Calculated properties

According to r2SCAN meta-GGA, Zn2SiO4 in I-42d has a STH binding energy of 0.47 eV and a self-trapped hole level depth of 1.39 eV. According to HSE06+D3, CuHgSeBr in Pmma has a computed band gap of 2.00 eV. According to r2SCAN+rVV10, sodium orthoantimonate in P2/c has a shear modulus of 54 GPa and a Young's modulus E of 133 GPa. According to r2SCAN meta-GGA, CsSrRu2Rh2Ge2As2 in P-4m2 has a computed band gap of 0.00 eV. At the r2SCAN meta-GGA level, a neutral Ag-site vacancy in Cs12Ag5BiAuTa5Te20Se4 in C2 (silver-rich environment) shows a formation energy of 1.34 eV. According to r2SCAN meta-GGA, ScIrO4 in P2_1/c has a maximum local magnetic moment of 0.68 μB, a saturation magnetisation μ_0M_s of 0.00 T and an energy change from FM to the most stable non-FM ordering of -47 meV per magnetic atom. According to r2SCAN meta-GGA, Ba3Nb2O6N in I4/mmm has a bulk modulus K of 143 GPa. At the r2SCAN meta-GGA level, HgB4Se4 in P-3m1 shows a ΔHf of -0.17 eV per atom.